Calculated properties

r2SCAN with a full core hole predicts that an O atom (neighbours In at 2.07 Å (which has 5 O), In at 2.10 Å (6 O), In at 2.16 Å (6 O)) in amorphous mixed oxide of indium, gallium and zinc in the atomic proportions 10:1:1 (quenched sample no. 2, free of defects, convolved with a 1 eV broadening function, energies calibrated on the observed peak of ZnO) (remark: such values missed their lab check; a learned potential made the glass) has an onset of the O K-edge absorption (where the cross-section reaches 0.25 Mb) of 531.19 eV, a centroid of the O K-edge absorption (over 528 to 548 eV) of 537.91 eV, a peak energy of the O K-edge absorption (1st of 3 peaks) of 533.4 eV, a peak energy of the O K-edge absorption (2nd of 3 peaks) of 536.2 eV and a peak energy of the O K-edge absorption (3rd of 3 peaks) of 539.1 eV. LAK with a full core hole on r2SCAN geometries gives an O atom (neighbours Ga at 1.82 Å (which has 4 O), In at 2.10 Å (4 O), In at 2.11 Å (6 O)) in InGaZnO4 in the amorphous phase (quenched sample no. 7, free of defects, convolved with a 1 eV broadening function, energies calibrated on the observed peak of ZnO) (remark: such values missed their lab check; a learned potential made the glass) an onset of the O K-edge absorption (where the cross-section reaches 0.25 Mb) of 532.04 eV, a centroid of the O K-edge absorption (over 528 to 548 eV) of 538.30 eV, a peak energy of the O K-edge absorption (1st of 3 peaks) of 533.6 eV, a peak energy of the O K-edge absorption (2nd of 3 peaks) of 536.2 eV and a peak energy of the O K-edge absorption (3rd of 3 peaks) of 545.7 eV. LAK with a full core hole on r2SCAN geometries gives an O atom (neighbours Zn at 1.93 Å (which has 4 O), Zn at 1.94 Å (4 O), Zn at 1.97 Å (4 O), Zn at 2.08 Å (5 O)) in amorphous mixed oxide of indium, gallium and zinc in the atomic proportions 1:1:4 (quenched sample no. 1, free of defects, convolved with a 1 eV broadening function, energies calibrated on the observed peak of ZnO) (remark: such values missed their lab check; a learned potential made the glass) an onset of the O K-edge absorption (where the cross-section reaches 0.25 Mb) of 532.19 eV, a centroid of the O K-edge absorption (over 528 to 548 eV) of 538.72 eV, a peak energy of the O K-edge absorption (1st of 4 peaks) of 533.9 eV, a peak energy of the O K-edge absorption (2nd of 4 peaks) of 535.4 eV, a peak energy of the O K-edge absorption (3rd of 4 peaks) of 545.1 eV and a peak energy of the O K-edge absorption (4th of 4 peaks) of 547.1 eV. r2SCAN with a full core hole predicts that an O atom (neighbours Ga at 1.84 Å (which has 4 O), Ga at 1.84 Å (4 O), In at 2.20 Å (6 O)) in amorphous mixed oxide of indium, gallium and zinc in the atomic proportions 4:2:3 (quenched sample no. 3, free of defects, convolved with a 1 eV broadening function, energies calibrated on the observed peak of ZnO) (remark: such values missed their lab check; a learned potential made the glass) has an onset of the O K-edge absorption (where the cross-section reaches 0.25 Mb) of 532.71 eV, a centroid of the O K-edge absorption (over 528 to 548 eV) of 538.46 eV, a peak energy of the O K-edge absorption (1st of 3 peaks) of 535.3 eV, a peak energy of the O K-edge absorption (2nd of 3 peaks) of 537.6 eV and a peak energy of the O K-edge absorption (3rd of 3 peaks) of 545.7 eV. LAK with a full core hole on r2SCAN geometries predicts that an O atom (of a hydroxyl; neighbours In at 2.20 Å (which has 6 O), In at 2.23 Å (6 O), In at 2.27 Å (5 O); H at 0.999 Å; 1.0 Å from the defect) at interstitial H (charge +1; as a hydroxyl; nearest metals In at 2.6 Å, In at 2.6 Å, In at 2.7 Å, Ga at 2.8 Å and Ga at 2.9 Å) in amorphous mixed oxide of indium, gallium and zinc in the atomic proportions 3:1:2 (smeared by 1 eV, energy axis anchored to the peak position measured for ZnO) (remark: such values missed their lab check; a learned potential made the glass) has an onset of the O K-edge absorption (where the cross-section reaches 0.25 Mb) of 533.51 eV, a centroid of the O K-edge absorption (over 528 to 548 eV) of 539.42 eV, a peak energy of the O K-edge absorption (1st of 2 peaks) of 535.0 eV and a peak energy of the O K-edge absorption (2nd of 2 peaks) of 539.4 eV. r2SCAN with a full core hole gives an O atom (neighbours In at 2.09 Å (which has 6 O), In at 2.13 Å (5 O), In at 2.13 Å (5 O)) in amorphous In-Ga oxide (In:Ga = 3:1) (defect-free, quenched sample 1, rearranged to a lower form, 1 eV broadening, energy scale calibrated to ZnO's measured peak) (remark: such values missed their lab check; a learned potential made the glass) an onset of the O K-edge absorption (where the cross-section reaches 0.25 Mb) of 531.12 eV, a centroid of the O K-edge absorption (over 528 to 548 eV) of 538.14 eV, a peak energy of the O K-edge absorption (1st of 3 peaks) of 532.9 eV, a peak energy of the O K-edge absorption (2nd of 3 peaks) of 538.5 eV and a peak energy of the O K-edge absorption (3rd of 3 peaks) of 542.2 eV. r2SCAN with half a core hole predicts that an O atom (neighbours Ga at 1.87 Å (which has 4 O), Ga at 1.89 Å (5 O), In at 2.02 Å (5 O)) in amorphous ternary oxide containing indium and gallium in a mole ratio of 1 to 1 (quenched sample no. 3, free of defects, convolved with a 1 eV broadening function, energies calibrated on the observed peak of ZnO) (remark: such values missed their lab check; a learned potential made the glass) has an onset of the O K-edge absorption (where the cross-section reaches 0.25 Mb) of 532.14 eV, a centroid of the O K-edge absorption (over 528 to 548 eV) of 539.21 eV, a peak energy of the O K-edge absorption (1st of 3 peaks) of 537.0 eV, a peak energy of the O K-edge absorption (2nd of 3 peaks) of 539.7 eV and a peak energy of the O K-edge absorption (3rd of 3 peaks) of 544.0 eV. r2SCAN with half a core hole gives an O atom (neighbours Zn at 1.97 Å (which has 4 O), Zn at 2.00 Å (4 O), Zn at 2.01 Å (4 O), Zn at 2.03 Å (4 O)) in amorphous mixed oxide of indium, gallium and zinc in the atomic proportions 1:1:2 (quenched sample no. 3, free of defects, convolved with a 1 eV broadening function, energies calibrated on the observed peak of ZnO) (remark: such values missed their lab check; a learned potential made the glass) an onset of the O K-edge absorption (where the cross-section reaches 0.25 Mb) of 532.32 eV, a centroid of the O K-edge absorption (over 528 to 548 eV) of 538.59 eV, a peak energy of the O K-edge absorption (1st of 2 peaks) of 536.7 eV and a peak energy of the O K-edge absorption (2nd of 2 peaks) of 539.7 eV. LAK with a full core hole on r2SCAN geometries gives an O atom (neighbours Ga at 1.87 Å (which has 5 O), Zn at 1.97 Å (3 O), Zn at 2.04 Å (4 O), In at 2.40 Å (6 O); 2.4 Å from the defect) at an O vacancy (charge 0; the missing O was bonded to 1 Ga and 3 Zn; nearest metals Zn at 1.5 Å, Zn at 1.6 Å, Zn at 1.6 Å, Ga at 2.7 Å and In at 3.5 Å) in amorphous In-Ga-Zn oxide (In:Ga:Zn = 1:2:1) (1 eV broadening, energy scale calibrated to ZnO's measured peak) (remark: such values missed their lab check; a learned potential made the glass) an onset of the O K-edge absorption (where the cross-section reaches 0.25 Mb) of 532.33 eV, a centroid of the O K-edge absorption (over 528 to 548 eV) of 538.73 eV, a peak energy of the O K-edge absorption (1st of 3 peaks) of 534.6 eV, a peak energy of the O K-edge absorption (2nd of 3 peaks) of 539.0 eV and a peak energy of the O K-edge absorption (3rd of 3 peaks) of 542.8 eV. r2SCAN with half a core hole gives an O atom (neighbours Zn at 1.94 Å (which has 4 O), Zn at 1.95 Å (5 O), Zn at 1.97 Å (4 O), In at 2.08 Å (6 O)) in amorphous mixed oxide of indium, gallium and zinc in the atomic proportions 1:3:6 (quenched sample no. 2, free of defects, convolved with a 1 eV broadening function, energies calibrated on the observed peak of ZnO) (remark: such values missed their lab check; a learned potential made the glass) an onset of the O K-edge absorption (where the cross-section reaches 0.25 Mb) of 532.21 eV, a centroid of the O K-edge absorption (over 528 to 548 eV) of 539.08 eV, a peak energy of the O K-edge absorption (1st of 2 peaks) of 536.0 eV and a peak energy of the O K-edge absorption (2nd of 2 peaks) of 539.3 eV. LAK with a full core hole on r2SCAN geometries gives an O atom (neighbours Ga at 1.86 Å (which has 5 O), Ga at 1.89 Å (4 O), Ga at 1.89 Å (4 O)) in Ga2O3 in the amorphous phase (quenched sample no. 3, free of defects, convolved with a 1 eV broadening function, energies calibrated on the observed peak of ZnO) (remark: such values missed their lab check; a learned potential made the glass) an onset of the O K-edge absorption (where the cross-section reaches 0.25 Mb) of 533.35 eV, a centroid of the O K-edge absorption (over 528 to 548 eV) of 538.82 eV, a peak energy of the O K-edge absorption (1st of 2 peaks) of 534.9 eV and a peak energy of the O K-edge absorption (2nd of 2 peaks) of 537.7 eV. LAK with a full core hole on r2SCAN geometries predicts that an O atom (neighbours In at 2.03 Å (which has 4 O), In at 2.14 Å (4 O), In at 2.17 Å (6 O); 2.0 Å from the defect) at an O vacancy (charge +2; the missing O was bonded to 4 In; nearest metals In at 2.2 Å, In at 2.2 Å, In at 2.7 Å, In at 3.4 Å and In at 3.7 Å) in amorphous mixed oxide of indium, gallium and zinc in the atomic proportions 4:1:1 (smeared by 1 eV, energy axis anchored to the peak position measured for ZnO) (remark: such values missed their lab check; a learned potential made the glass; includes a lasting rearrangement of the glass) has an onset of the O K-edge absorption (where the cross-section reaches 0.25 Mb) of 531.04 eV, a centroid of the O K-edge absorption (over 528 to 548 eV) of 537.93 eV, a peak energy of the O K-edge absorption (1st of 2 peaks) of 532.9 eV and a peak energy of the O K-edge absorption (2nd of 2 peaks) of 540.4 eV. r2SCAN with a full core hole gives an O atom (of a hydroxyl; neighbours Zn at 2.02 Å (which has 4 O), In at 2.21 Å (6 O), Zn at 2.27 Å (5 O); H at 0.990 Å; 0.99 Å from the defect) at interstitial H (charge +1; as a hydroxyl; nearest metals Zn at 2.4 Å, In at 2.5 Å, Zn at 2.6 Å, In at 2.6 Å and In at 2.7 Å) in amorphous ternary oxide containing indium and zinc in a mole ratio of 1 to 1 (smeared by 1 eV, energy axis anchored to the peak position measured for ZnO) (remark: such values missed their lab check; a learned potential made the glass) an onset of the O K-edge absorption (where the cross-section reaches 0.25 Mb) of 533.21 eV, a centroid of the O K-edge absorption (over 528 to 548 eV) of 539.28 eV, a peak energy of the O K-edge absorption (1st of 2 peaks) of 537.9 eV and a peak energy of the O K-edge absorption (2nd of 2 peaks) of 540.4 eV. LAK with a full core hole on r2SCAN geometries predicts that an O atom (neighbours In at 2.04 Å (which has 5 O), In at 2.12 Å (6 O), In at 2.13 Å (5 O); 2.6 Å from the defect) at an O vacancy (charge +2; the missing O was bonded to 4 In; nearest metals In at 2.3 Å, In at 2.5 Å, In at 2.5 Å, In at 2.6 Å and In at 3.1 Å) in In2O3 in the amorphous phase (smeared by 1 eV, energy axis anchored to the peak position measured for ZnO) (remark: such values missed their lab check; a learned potential made the glass) has an onset of the O K-edge absorption (where the cross-section reaches 0.25 Mb) of 531.16 eV, a centroid of the O K-edge absorption (over 528 to 548 eV) of 538.31 eV, a peak energy of the O K-edge absorption (1st of 3 peaks) of 533.0 eV, a peak energy of the O K-edge absorption (2nd of 3 peaks) of 536.6 eV and a peak energy of the O K-edge absorption (3rd of 3 peaks) of 545.1 eV. LAK with a full core hole on r2SCAN geometries predicts that an O atom (neighbours Zn at 1.89 Å (which has 4 O), Zn at 1.91 Å (4 O), Zn at 2.07 Å (3 O), In at 2.21 Å (7 O); 2.88 Å from the defect) at an O vacancy (charge 0; the missing O was bonded to 1 In and 3 Zn; nearest metals In at 1.5 Å, Zn at 1.5 Å, Zn at 2.4 Å, Zn at 2.9 Å and In at 3.5 Å) in amorphous mixed oxide of indium, gallium and zinc in the atomic proportions 5:1:6 (smeared by 1 eV, energy axis anchored to the peak position measured for ZnO) (remark: such values missed their lab check; a learned potential made the glass; it may ionize in a larger cell) has an onset of the O K-edge absorption (where the cross-section reaches 0.25 Mb) of 532.09 eV, a centroid of the O K-edge absorption (over 528 to 548 eV) of 538.76 eV, a peak energy of the O K-edge absorption (1st of 3 peaks) of 534.0 eV, a peak energy of the O K-edge absorption (2nd of 3 peaks) of 539.1 eV and a peak energy of the O K-edge absorption (3rd of 3 peaks) of 544.4 eV. LAK with a full core hole on r2SCAN geometries predicts that an O atom (of a hydroxyl; neighbours Ga at 1.99 Å (which has 5 O), Ga at 2.00 Å (4 O), In at 2.44 Å (6 O); H at 0.970 Å; 0.97 Å from the defect) at interstitial H (charge +1; as a hydroxyl; nearest metals Ga at 2.5 Å, Ga at 2.6 Å, In at 2.9 Å, In at 3.3 Å and Zn at 3.5 Å) in amorphous mixed oxide of indium, gallium and zinc in the atomic proportions 1:3:2 (smeared by 1 eV, energy axis anchored to the peak position measured for ZnO) (remark: such values missed their lab check; a learned potential made the glass) has an onset of the O K-edge absorption (where the cross-section reaches 0.25 Mb) of 533.44 eV, a centroid of the O K-edge absorption (over 528 to 548 eV) of 539.30 eV, a peak energy of the O K-edge absorption (1st of 2 peaks) of 535.7 eV and a peak energy of the O K-edge absorption (2nd of 2 peaks) of 546.2 eV. r2SCAN with half a core hole gives a random O atom in amorphous ternary oxide containing indium and zinc in a mole ratio of 1 to 3 (pristine) (remark: such values missed their lab check; a learned potential made the glass) an onset of the O K-edge absorption (where the cross-section reaches 0.25 Mb, with 1 eV broadening, calibrated to ZnO's measured peak, mean over 32 sites) of 531.67 eV, an onset of the O K-edge absorption (where the cross-section reaches 0.25 Mb, with 1 eV broadening, calibrated to ZnO's measured peak, lowest of 32 sites) of 530.85 eV, an onset of the O K-edge absorption (where the cross-section reaches 0.25 Mb, with 1 eV broadening, calibrated to ZnO's measured peak, highest of 32 sites) of 532.26 eV, a scatter (1σ) of the onset of the O K-edge absorption (over 32 sites) of 0.33 eV, an onset of the O K-edge absorption (where the cross-section reaches 0.25 Mb, with 1 eV broadening, calibrated to ZnO's measured peak, mean over the 6 sites where it's bonded to 2 In and 2 Zn) of 531.63 eV and an onset of the O K-edge absorption (where the cross-section reaches 0.25 Mb, with 1 eV broadening, calibrated to ZnO's measured peak, mean over the 3 sites where it's bonded to 3 In and 1 Zn) of 531.51 eV. r2SCAN with a full core hole gives an O atom (neighbours Ga at 1.89 Å (which has 4 O), In at 2.11 Å (6 O), Zn at 2.14 Å (4 O), In at 2.25 Å (6 O); 3.95 Å from the defect) at an O vacancy (charge +2; the missing O was bonded to 2 In, 1 Ga and 1 Zn; nearest metals Zn at 2.2 Å, Ga at 2.4 Å, In at 2.4 Å, In at 2.6 Å and Zn at 3.5 Å) in amorphous mixed oxide of indium, gallium and zinc in the atomic proportions 2:1:1 (smeared by 1 eV, energy axis anchored to the peak position measured for ZnO) (remark: such values missed their lab check; a learned potential made the glass) an onset of the O K-edge absorption (where the cross-section reaches 0.25 Mb) of 532.07 eV, a centroid of the O K-edge absorption (over 528 to 548 eV) of 538.41 eV, a peak energy of the O K-edge absorption (1st of 4 peaks) of 533.9 eV, a peak energy of the O K-edge absorption (2nd of 4 peaks) of 535.6 eV, a peak energy of the O K-edge absorption (3rd of 4 peaks) of 537.8 eV and a peak energy of the O K-edge absorption (4th of 4 peaks) of 542.4 eV.